We ran MACE-MPA-0 (machine-learned potential) on Pb2SiO4 (I4/mmm) (remark: doubtful: the cell is unstable against strain in DFT) and found that its bulk modulus is 78 GPa.